Q: What does DD-r²SCANH with spin-orbit coupling give for Na2ZnSiS4 (I-4)?
A: The computed band-gap energy is 5.43 eV.

Task: estimate the r2SCAN result for Ta2V3Ge (P63/mmc).
Answer: computed band-gap energy 0.00 eV

Experiment gives SiO2 (phase not stated) a band gap of 9.0 eV (indirect).
Task: estimate the r2SCAN result for SiO2 (Fd-3m).
Answer: computed band-gap energy 6.05 eV

Task: estimate the HSE06 result for PbHg3CdZn4Sn3O16 (P1).
Answer: computed band-gap energy 1.65 eV